GaBNSb (R3m), (11-20) surface, 5.2 Å film
functional: DFT-PBEsol
surface formation energy: 0.6 J/m2

Hf2S3Se, neutral Hf vacancy (next to 5 S and 1 Se) in a sheet, supercell size: 36 atoms
functional: hybrid DFT (HSE06)
remark: doubtful
electron affinity (EA): 4.7 eV

LaAuAl3 (I4mm), neutral Au vacancy, 25-atom cell
functional: DFT-PBE
density of states within about 0.4 eV of the Fermi energy: 0.349 states/eV per atom

V2N (I41/amd)
functional: DFT-PBE
volume: 11 Å3/atom

R-MnO2, (100) surface, 9.0 Å thick film
functional: MACE-MPA-0 (machine-learned potential)
remark: not the ground state
surface formation energy: 0.9 J/m2

Ga2Al4P2Sb3As (P1)
functional: MACE-MPA-0+D3(BJ) (machine-learned potential)
volume: 24 Å3/atom

AuIn2 (Fm-3m), (111) surface, 7.5 Å thick film
functional: DFT (r2SCAN)
WF: 4.0 eV

InSbTe3 (R3m), 2D sheet, 1 monolayer
functional: PBE+D3(BJ)
remark: doubtful
electron affinity (EA): 4.9 eV

Fe4Co (R-3m), (0001) surface, 4.1 Å film
functional: DFT-PBE
net magnetization: 2.6 μB/atom

baddeleyite-type NbNO (P21/c), (001) surface, 7.6 Å thick film
functional: DFT-PBEsol
valence band maximum below the vacuum level: 6.9 eV

aktashite (Cu6Hg3As4S12)
functional: r²SCANh+D4
calculated maximum gap around the Fermi energy: 1.224 eV
calculated energy separation between the highest filled and lowest empty states: 1.224 eV

ilmenite-type ZnSnO3 (R-3)
functional: DFT-PBE
E_form: -1.5 eV atom⁻¹

hexagonal antiperovskite Ba3NSb, (11-20) surface, 11.4 Å thick film
functional: PET-OMat-S (machine-learned potential)
surface formation energy: 0.3 J/m2

AgInAsI (R3m), (11-20) surface, 8.6 Å thick film
functional: hybrid DFT (HSE06)
calculated E_gap: 2.1 eV

WMoTe4 (P-6m2), neutral native Mo interstitial, supercell size: 24 atoms
functional: rev-vdW-DF2
maximum host-atom displacement Δr_max: 1.495 Å

CdZn2S2Se (Imm2)
functional: AM05
remark: doubtful: it includes the strain energy of another functional's geometry
E_form: -0.6 eV atom⁻¹